Computed values

- Cl3H4NYb in R3: r2SCAN calculated energy band gap 0.55 eV